Calculated properties

| Crystal | Symmetry | Method | Theoretical minimum direct band gap [eV] |
|---|---|---|---|
| SiZr₂GeO₈ | Pmm2 | HSE06@PBE | 3.114 |